Simulation summary

ZnHg₂MgS₄ (R3m, no. 160) was studied in PET-OMAD-S (machine-learned potential), where its average volume per atom equals 23.0 Å³/atom. Ir₃RuSr₈ (Pm3̄m, no. 221) was studied in MACE-MPA-0 (machine-learned potential), where its ΔHf equals 0.03 eV/atom. K2AuH5 (I4mm) was studied in PBEsol+D3, where its average volume per atom equals 16.1 Å³/atom. Co₄V₄SiGe₃ (P4̄3m, no. 215) was studied in DFT (PBEsol) (remark: doubtful), where its harmonic mean of the directional hole effective masses equals 1.406 mₑ.